| Compound | Space group | Functional | Bulk modulus K [GPa] |
|---|---|---|---|
| rhombohedral Nb3ReS8 (niobium rhenium sulfide) | R3m, #160 | rVV10 | 55 |
| tetragonal Ti2CrH2 (titanium chromium hydride) | I4/mmm, #139 | SevenNet-l3i5 (machine-learned potential) | 138 |